1. amorphous Ga-Zn oxide (Ga:Zn = 2:1), Ga atom (neighbours O at 1.84, 1.85 and 1.97 Å; H at 1.56 Å; nearest metal Zn at 3.06 Å; 1.56 Å from the defect) at interstitial H (charge -1; as H on metal; nearest metals Ga at 1.6 Å, Ga at 2.0 Å, Ga at 2.5 Å, Ga at 3.1 Å and Zn at 3.4 Å): HSE06 ΔSCF on r2SCAN geometries (remark: not checked against measurements; a learned potential made the glass; usually not the lowest form at this charge; without the cell's charged background, about 0.2 eV higher per unit of positive charge) Ga 2p core-level binding energy shift relative to the Ga average in the defect-free film 0.23 eV
2. a-In–Ga–Zn–O with cation ratio In:Ga:Zn = 3:1:2, Ga atom (with a share of the trapped electrons; neighbours O at 1.90, 1.94 and 1.95 Å; nearest metal Zn at 2.49 Å; 1.61 Å from the defect) at an O vacancy with one H 3.6 Å away (charge -1; as H on metal; the missing O was bonded to 3 In and 1 Ga; the metals nearest to the vacant site are Zn at 1.5 Å, Ga at 1.6 Å, In at 2.5 Å, Zn at 2.8 Å and Zn at 3.5 Å): LAK ΔSCF on r2SCAN geometries (remark: not checked against measurements; a learned potential made the glass; it may ionize in a larger cell; metals trap two of the electrons, and in HSE06 such forms are almost never as stable as charge +1; without the cell's charged background, about 0.2 eV higher per unit of positive charge) Ga 2p core-level binding energy shift relative to the Ga average in the defect-free film -0.51 eV
3. amorphous Ga2O3, Ga atom (with a share of the trapped electrons; neighbours O at 1.87, 1.88 and 1.91 Å; nearest metal Ga at 2.40 Å; 3.31 Å from the defect) at interstitial H (charge -1; as a hydroxyl; nearest metals Ga at 2.3 Å, Ga at 2.3 Å, Ga at 2.4 Å, Ga at 2.5 Å and Ga at 2.9 Å): r2SCAN ΔSCF (remark: not checked against measurements; a learned potential made the glass; metals trap two of the electrons; includes a lasting rearrangement of the glass; without the cell's charged background, about 0.2 eV higher per unit of positive charge) Ga 2p core-level binding energy shift relative to the Ga average in the defect-free film -0.54 eV
4. amorphous Ga-Zn oxide (Ga:Zn = 1:5), metal with a share of the trapped electrons at an O vacancy (charge 0): LAK ΔSCF on r2SCAN geometries (remark: not checked against measurements; a learned potential made the glass) ΔEB(Ga 2p) relative to the Ga average in the defect-free film (mean of 17 sites where the atom is Ga) -0.33 eV, minimum Ga 2p core-level binding-energy shift over 17 Ga sites (relative to the Ga mean in the defect-free film) -0.85 eV, Ga 2p core-level shift (CLS) from the mean Ga 2p BE of the defect-free film, maximum across the 17 sites that are Ga 0.07 eV, 1σ width of the Ga 2p core-level shift (CLS) distribution for the 17 sites where that species is Ga 0.28 eV
5. amorphous indium gallium oxide with an atomic In:Ga ratio of 1:2, Ga atom (neighbours O at 1.88, 1.89, 1.93 and 2.16 Å; H at 1.61 Å; nearest metal In at 2.99 Å; 1.61 Å from the defect) at an O vacancy holding two H (charge 0; as two H on metals; the missing O was bonded to 3 Ga; nearest metals Ga at 1.9 Å, Ga at 2.3 Å, Ga at 2.7 Å, Ga at 3.0 Å and Ga at 3.3 Å): HSE06 ΔSCF on r2SCAN geometries (remark: not checked against measurements; a learned potential made the glass; includes a lasting rearrangement of the glass) Ga 2p core-level binding energy shift relative to the Ga average in the defect-free film -0.36 eV
6. 4H-carborundum (space group P6₃mc, No. 186), Ga-on-Si substitution paired with an O-on-C substitution, 4H polytype, charge +1, on the Si site with 4 C at 1.89 to 1.90 Å and the C site with 4 Si at 1.88 to 1.90 Å, atom: Ga with 3 C at 1.94 Å and 1 O at 2.30 Å, part of the defect: r2SCAN ΔSCF (remark: such values missed their lab check, which had only other elements) Ga 2p binding energy minus that of gallium substituting for silicon in charge state -1 1.73 eV, initial-state term of ΔEB(Ga 2p) (reference: Ga on the Si site, defect charge -1) 1.62 eV, final-state relaxation contribution to the Ga 2p BE shift (reference: Ga on the Si sublattice at charge -1) 0.11 eV
7. amorphous indium gallium oxide with an atomic In:Ga ratio of 1:5, Ga atom (neighbours O at 1.93, 1.97, 1.98 and 2.00 Å; H at 1.62 Å; nearest metal Ga at 2.99 Å; 1.62 Å from the defect) at an O vacancy with one H 3.2 Å away (charge -1; as H on metal; the missing O was bonded to 3 Ga; the metals nearest to the vacant site are Ga at 1.6 Å, In at 1.8 Å, Ga at 2.1 Å, Ga at 3.1 Å and Ga at 3.4 Å): HSE06 ΔSCF on r2SCAN geometries (remark: not checked against measurements; a learned potential made the glass; metals trap two of the electrons, and in HSE06 such forms are almost never as stable as charge +1; without the cell's charged background, about 0.2 eV higher per unit of positive charge) Ga 2p core-level binding energy shift relative to the Ga average in the defect-free film 0.13 eV
8. amorphous gallium zinc oxide with an atomic Ga:Zn ratio of 5:1, Ga atom (with a share of the trapped electrons; neighbours O at 1.89, 1.90 and 1.94 Å; nearest metal Ga at 2.49 Å; 1.51 Å from the defect) at an O vacancy (charge 0; the missing O was bonded to 3 Ga; nearest metals Ga at 1.5 Å, Ga at 1.5 Å, Ga at 2.4 Å, Ga at 2.9 Å and Ga at 3.3 Å): LAK ΔSCF on r2SCAN geometries (remark: not checked against measurements; a learned potential made the glass) Ga 2p core-level binding energy shift relative to the Ga average in the defect-free film -0.79 eV
9. amorphous Ga-Zn oxide (Ga:Zn = 1:1), Ga atom (with a share of the trapped electrons; neighbours O at 1.85, 1.96 and 2.31 Å; nearest metal Zn at 2.47 Å; 2.63 Å from the defect) at an O vacancy holding one H (charge -1; as H on metal; the missing O was bonded to 2 Ga and 1 Zn; nearest metals Ga at 1.9 Å, Zn at 2.1 Å, Ga at 2.6 Å, Zn at 3.0 Å and Zn at 3.1 Å): HSE06 ΔSCF on r2SCAN geometries (remark: not checked against measurements; a learned potential made the glass; metals trap two of the electrons; without the cell's charged background, about 0.2 eV higher per unit of positive charge) Ga 2p core-level binding energy shift relative to the Ga average in the defect-free film -0.21 eV
10. amorphous In-Ga oxide (In:Ga = 1:1), Ga atom (neighbours O at 1.86, 1.89, 1.97 and 2.16 Å; H at 1.65 Å; nearest metal In at 2.90 Å; 1.65 Å from the defect) at an O vacancy holding two H (charge 0; as two H on metals; the missing O was bonded to 2 In and 2 Ga; nearest metals Ga at 2.2 Å, Ga at 2.2 Å, In at 2.3 Å, In at 2.8 Å and In at 3.4 Å): r2SCAN ΔSCF (remark: not checked against measurements; a learned potential made the glass) Ga 2p core-level binding energy shift relative to the Ga average in the defect-free film -0.33 eV
11. amorphous indium gallium oxide with an atomic In:Ga ratio of 2:1, Ga atom (with a share of the trapped electrons; neighbours O at 1.86, 1.88 and 1.89 Å; nearest metal In at 2.86 Å; 1.56 Å from the defect) at an O vacancy (charge 0; the missing O was bonded to 2 In and 1 Ga; nearest metals Ga at 1.6 Å, In at 1.9 Å, In at 2.6 Å, Ga at 3.1 Å and In at 3.6 Å): r2SCAN ΔSCF (remark: not checked against measurements; a learned potential made the glass) Ga 2p core-level binding energy shift relative to the Ga average in the defect-free film -0.55 eV
12. a-In–Ga–Zn–O with cation ratio In:Ga:Zn = 5:1:3, Ga atom (with a share of the trapped electrons; neighbours O at 1.84, 1.92 and 1.98 Å; nearest metal In at 2.86 Å; 1.84 Å from the defect) at an O vacancy holding one H (charge -1; as H on metal; the missing O was bonded to 2 In, 1 Ga and 1 Zn; nearest metals Ga at 1.8 Å, In at 2.1 Å, In at 2.2 Å, Zn at 2.2 Å and In at 3.5 Å): HSE06 ΔSCF on r2SCAN geometries (remark: not checked against measurements; a learned potential made the glass; it may ionize in a larger cell; metals trap two of the electrons, and in HSE06 such forms are almost never as stable as charge +1; without the cell's charged background, about 0.2 eV higher per unit of positive charge) Ga 2p core-level binding energy shift relative to the Ga average in the defect-free film -0.54 eV
13. HfO₂/GaAs(110) stack, Ga atom (bonded to 1 O at 2.04 Å and 3 As at 2.42 to 2.49 Å; 2.4 Å from the defect's centre; 1.1 Å into the GaAs from the interface) at an As dangling bond (backed by three Ga) (charge -1; 0.7 Å into the GaAs from the interface) in a stack: r2SCAN ΔSCF on HSE06 geometries (remark: atoms' shifts narrowly missed their lab check; one small model of the interface) Ga 2p BE shift (reference: mean line position inside defect-free GaAs) -0.16 eV
14. zinc-blende GaSb (space group F-43m), Si on Sb's site next to a vacancy of Sb, charge +2, atom: Ga with 1 Si at 2.39 Å and 2 Sb at 2.64 Å, 2.4 Å from the defect: HSE06 ΔSCF on r2SCAN geometries (remark: such values missed their lab check, which had only other elements; one k-point can split like atoms by about 0.3 eV) binding-energy shift of the Ga 2p photoemission peak from its position in the defect-free material 0.60 eV
15. amorphous In-Ga-Zn oxide (In:Ga:Zn = 2:1:1), nearest metal to an H on metal at interstitial H (charge -1): LAK ΔSCF on r2SCAN geometries (remark: not checked against measurements; a learned potential made the glass; without the cell's charged background, about 0.2 eV higher per unit of positive charge; some sites include a lasting rearrangement of the glass; most sites probably have a lower form) ΔEB(Ga 2p) relative to the Ga average in the defect-free film (mean of 8 sites where the atom is Ga) -0.13 eV, minimum Ga 2p core-level binding-energy shift over 8 Ga sites (relative to the Ga mean in the defect-free film) -0.78 eV, Ga 2p core-level shift (CLS) from the mean Ga 2p BE of the defect-free film, maximum across the 8 sites that are Ga 0.27 eV
16. a-In–Ga–Zn–O with cation ratio In:Ga:Zn = 4:1:1, Ga atom (neighbours O at 1.80, 1.85 and 1.89 Å; H at 1.64 Å; nearest metal In at 3.36 Å; 1.64 Å from the defect) at interstitial H (charge -1; as H on metal; nearest metals Ga at 1.6 Å, In at 2.0 Å, In at 3.1 Å, In at 3.3 Å and In at 3.4 Å): HSE06 ΔSCF on r2SCAN geometries (remark: not checked against measurements; a learned potential made the glass; usually not the lowest form at this charge; includes a lasting rearrangement of the glass; without the cell's charged background, about 0.2 eV higher per unit of positive charge) Ga 2p core-level binding energy shift relative to the Ga average in the defect-free film 0.07 eV